Calculated properties

| Formula | Space group | Theory | Calculated band gap [eV] |
|---|---|---|---|
| K2S | Fm-3m | WC | 2.40 |